Simulation summary

Formula  Symmetry  System  Method  Remark  Result
ZrSiO4  P21212  -  MS2  -  hole effective mass (harmonic mean over directions) 1.529 m_0
Tl3IrF6  Fm-3m  -  GGA-PBE  -  hole effective mass (harmonic mean over directions) 7.203 m_0
NiPO3  C2/m  -  rev-vdW-DF2  doubtful  hole effective mass (harmonic mean over directions) 3.734 m_0
Mo2S3Se  P3m1  -1.5% biaxial strain in the (0001) plane  DFT-LDA  -  hole effective mass (harmonic mean over directions) 0.852 m_0
ordered Cd0.5Zn0.5Cl2  I-4  -  AM05+U  -  hole effective mass (harmonic mean over directions) 1.226 m_0
Ge2N2O  Cmc21  -1% biaxial strain in the (010) plane  AM05  -  hole effective mass (harmonic mean over directions) 1.516 m_0
omeiite (OsAs2)  Pnnm  -  GGA-PBE  -  hole effective mass (harmonic mean over directions) 1.070 m_0
ordered Ga0.25Sc0.75N  C2/m  -  GGA-PBE  -  hole effective mass (harmonic mean over directions) 0.466 m_0
SrAl2HfO6  R32  at 16 GPa  GGA-PBEsol  doubtful  hole effective mass (harmonic mean over directions) 1.001 m_0
ordered Ge0.375Si0.625  Cm  +1% uniaxial strain along [100]  GFN1-xTB (tight binding)  doubtful: the gap is so narrow that the bands may be inverted  hole effective mass (harmonic mean over directions) 0.221 m_0
ZrSi7C8  P3m1  -  GFN1-xTB (tight binding)  -  hole effective mass (harmonic mean over directions) 1.273 m_0; elastic modulus C11 359.8 GPa; elastic modulus C12 114.1 GPa; elastic modulus C13 81.10 GPa; elastic modulus C33 366.8 GPa
RuO4  P-43n  -  r2SCAN+D3(BJ)  -  hole effective mass (harmonic mean over directions) 3.640 m_0
thortveitite-type In2Si2O7  -  -  GGA-PBE  doubtful  hole effective mass (harmonic mean over directions) 2.090 m_0
NbNO5  P4/nmm  -  r²SCAN  -  hole effective mass (harmonic mean over directions) 2.100 m_0
HfSnS4  P-3m1  at 0.5 GPa  GLLB-SC  -  hole effective mass (harmonic mean over directions) 0.749 m_0
orthorhombic ZnSiN2  Pna21  -0.5% biaxial strain in the (001) plane  PBE+D3(BJ)+U  doubtful  hole effective mass (harmonic mean over directions) 1.276 m_0
InSbSe2Te  R3m  -  GGA-PBEsol  doubtful: the gap is so narrow that the bands may be inverted  hole effective mass (harmonic mean over directions) 0.434 m_0
ordered Sn0.75Si0.25O2  R-3  +3% uniaxial strain along [11-20]  r²SCAN  doubtful  hole effective mass (harmonic mean over directions) 2.093 m_0
PbHgTe2  P3m1  -  rVV10  doubtful: the gap is so narrow that the bands may be inverted  hole effective mass (harmonic mean over directions) 0.431 m_0
cubic perovskite PbSnO3  -  -  RPBE  doubtful: the gap is so narrow that the bands may be inverted  hole effective mass (harmonic mean over directions) 1.642 m_0
ordered Mg0.75Zn0.25Se  P-43m  on the lattice of ZnCd3Se4  r²SCAN  -  hole effective mass (harmonic mean over directions) 0.489 m_0; G_VRH 20.35 GPa; isotropic Young's modulus in the Voigt–Reuss–Hill (VRH) scheme 52.07 GPa; elastic modulus C11 56.51 GPa; elastic modulus C12 30.73 GPa
vacancy-ordered double perovskite Rb2SnBr6  Fm-3m  -2.25% biaxial strain in the (001) plane, other dimensions held  GGA-PBEsol  doubtful  hole effective mass (harmonic mean over directions) 0.946 m_0
rutile SnO2  -  -  PBEsol+U  -  hole effective mass (harmonic mean over directions) 1.383 m_0
cubic BaTiO3  Pm-3m  -1.6% biaxial strain in the (001) plane  GGA-PBEsol  doubtful  hole effective mass (harmonic mean over directions) 1.144 m_0